Task: estimate the r²SCAN result for O on N's site with added H near the interface of Al2O3 on GaN(0001) (Al$_2$O$_3$/GaN interface 1, gallium-polar (0001) orientation of the GaN, 4.1 Å into the GaN) (remark: one site in one model; the passivant doesn't stay bonded at the defect; not checked against measurements).
Answer: H binding energy, interstitial reference 5.1 Å into the GaN (positive = bound), n-type limit with E$_F$ at the GaN CBM 1.08 eV